DFT results

formula & space group & system & functional & result & measured \\
\hline
BaCu2SnSe4 & Ama2 & - & HSE06 with spin-orbit coupling where it matters, averaged at 300 K & avg. m$_{h}$* at the HSE06 level 1.06 m_e & - \\
orthorhombic Li$_{6}$Au(110) slab & Cmcm & - & DFT (r2SCAN) & electron work function 2.75 eV & - \\
tetragonal MgBeGe$_{2}$As$_{4}$ & I-4 & - & AMSET without the carriers' screening of phonons (r2SCAN's bands fitted to HSE06's, with spin-orbit coupling) & hole mobility at 900 K (AMSET) 64 cm²/(V s); (S²σ)_max for hole doping (AMSET, T = 900 K) 48.3 μW/(cm K²); S (AMSET, p = 10¹⁹ cm⁻³, T = 900 K) 444 uV/K; peak p-type ZT at 900 K with an assumed lattice thermal conductivity 1.79; second-best-axis μ$_{p}$ at 900 K computed with AMSET 64 cm²/(V s); polar optical phonon scattering rate of holes in the pure crystal at 900 K 41.4 per ps & - \\
trigonal Hf$_{6}$N & P-31m & - & DFT (r2SCAN) & ρ(300 K) 84.7 μΩ cm & - \\
calcium ferrite-type CaAl$_{2}$O$_{4}$ & - & - & r2SCAN0 & optical permittivity ε$_{opt}$ 3.14; wavenumber of the lowest optical phonon at the Γ point 152 cm^-1; highest Γ-point phonon frequency including LO–TO splitting 842 cm^-1 & - \\
TiSn2O4 & P42/mbc & - & hybrid DFT (HSE06) & cell volume per atom 15.4 Å³ per atom & - \\
fluorite CdF$_{2}$ & Fm-3m & - & r2SCAN+rVV10 & total magnetic moment per atom 0.00 Bohr magnetons per atom & - \\
triclinic Cu$_{2}$ZnSiSe$_{2}$S$_{2}$ & P1 & temperature: 300 & DFT (r2SCAN) & lattice thermal conductivity along [001] at 300 K obtained by solving the BTE with r2SCAN force constants 4.96 W m⁻¹ K⁻¹ & - \\
tetragonal YZnAsO & P4/nmm & - & hybrid DFT (HSE06) & aa component of the lattice thermal conductivity tensor at 300 K (phonon Boltzmann equation, DFT-HSE06) 6.55 W m⁻¹ K⁻¹; b-axis lattice thermal conductivity at 300 K (HSE06, phonon BTE) 6.55 W m⁻¹ K⁻¹; HSE06 lattice thermal conductivity κ$_{lat}$ in the c direction at 300 K from the phonon Boltzmann equation 2.90 W m⁻¹ K⁻¹; phonon MFP at 50% of cumulative κ$_{L}$ at 300 K from the HSE06 Boltzmann transport equation 16.2 nm; orientation-averaged phonon thermal conductivity at 300 K excluding phonon-isotope scattering (BTE with the HSE06 hybrid functional) 5.36 W m⁻¹ K⁻¹; HSE06-BTE ratio of four-phonon to total scattering for heat-conducting modes at T = 300 K 7.9 % & - \\
tetragonal CaMg$_{4}$Ga$_{2}$ & P4$_{2}$/mnm & - & linear response in r2SCAN & total EPC strength 0.55 & - \\
orthorhombic Bi$_{2}$Al$_{4}$O$_{9}$ & Pbam & - & hybrid DFT (HSE06) & computed direct gap E$_{g}$^dir 4.10 eV; computed E$_{g}$^SOC 3.92 eV & - \\
rock-salt YAs & - & - & DFT (r2SCAN) & D$_{calc}$ 5.51 g cm⁻³; E$_{compound}$ − E$_{competing}$ phases -292 meV/atom; E$_{coh}$ per atom 5.31 eV/atom; total DOS at the Fermi energy 0.08 per eV per atom & density 5.59 g/cm³ (cubic), cohesive energy 1043 kJ/mol (heats of formation) \\